Formula & Symmetry & System & measured & Theory & Formation energy [eV] \\
\hline
tetragonal Ag1 As2 La2 Mn1 O2 & P-4m2, no. 115 & neutral point defect V_{As}, under arsenic-rich conditions & - & r2SCAN meta-GGA & 1.48 \\
cubic C1 Co3 Ta3 & Fd-3m, no. 227 & neutral point defect V_{C}, under carbon-rich conditions & - & r2SCAN meta-GGA & 1.65 \\
stannite Cu2ZnGeSe4 & I-42m & neutral Cu vacancy, Cu-rich & - & r2SCAN meta-GGA & 0.11 \\
orthorhombic Ba1 S4 Y2 & Pnma, no. 62 & neutral point defect V_{Y}, 4c site (0.07, 0.25, 0.39), under Y-rich conditions & - & r2SCAN+rVV10 & 9.64 \\
LaHo3S6 & P21/m & neutral S vacancy, site 2e at 0.48 0.25 0.11, S-rich & - & r2SCAN meta-GGA & 3.25 \\
CaRuGa2 & Pnma & neutral Ca vacancy, Ca-rich & - & r2SCAN meta-GGA & 2.66 \\
hexagonal indium manganite & P63cm, no. 185 & neutral point defect V_{O}, 4b site (1/3, 2/3, 0.48), O-rich conditions & - & r2SCAN+U & 3.57 \\
cubic Ca1 Pd1 Rh1 Y1 & F-43m, no. 216 & neutral point defect V_{Pd}, under palladium-rich conditions & - & r2SCAN meta-GGA & 1.39 \\
brownmillerite dicalcium aluminate & - & neutral point defect V_{O}, 8c site (0.14, 0.06, 0.48), under O-rich conditions & - & r2SCAN meta-GGA & 6.32 \\
triclinic C1 O7 Si1 Y2 & P-1, no. 2 & neutral point defect V_{Si}, under silicon-rich conditions & - & r2SCAN meta-GGA & 12.87 \\
monoclinic Bi2 Pd3 S2 & C2/m, no. 12 & neutral point defect V_{S}, under sulfur-rich conditions & - & r2SCAN meta-GGA & 1.58 \\
orthorhombic Al2 Fe3 Si4 & Cmcm, no. 63 & neutral point defect V_{Si}, 4c site (0, 0.95, 0.25), under Si-rich conditions & - & r2SCAN meta-GGA & 1.18 \\
rosiaite-type calcium metaantimonate & - & neutral point defect V_{Ca}, under calcium-rich conditions & - & r2SCAN meta-GGA & 13.05 \\
In2W3O12 & Pbcn & neutral O vacancy, site 8d at 0.14 0.08 0.9, O-rich & - & r2SCAN meta-GGA & 4.79 \\
FeCoAl12 & Amm2 & neutral Fe vacancy, Fe-rich & - & r2SCAN meta-GGA & 2.11 \\
cubic Ag (silver) & Fm-3m, no. 225 & neutral point defect V_{Ag}, under silver-rich conditions & Ag (Fm-3m): vacancy formation energy 25 kcal/mol, or 1.08 eV (average of experimental values) & r2SCAN meta-GGA & 0.85 \\